Simulation summary

Within r²SCAN+rVV10, a surface N atom (bonded to 3 Si, and to Hf of the adsorbate; 0.3 Å above the adsorbate-free surface's top heavy atom) beside intact adsorbed Hf(NMe2)4 on beta-Si₃N₄ (10-10) (clean surface) (coverage 0.76 per nm²) (remark: at best metastable, as a reacted form is lower; a bond of the surface opens) is found to have a shortest bond length N-Si of 1.74 Å, a longest bond length N-Si of 1.92 Å and a bond length N-Hf (to the adsorbate) of 2.57 Å.